Computed values

fluorinated anatase TiO2(001) with 4.7 terminal F per nm², after replacement of 4.7 O per nm² by 2 F each, removal of one surface atom as TiF4(g), 1.28 nm² cell / r²SCAN+rVV10 (remark: not checked against measurements; a rebuilt layer, which a real surface needn't reach; an upper bound) / removal energy at the easiest site found, with any ligands taken from the surface: 3.97 eV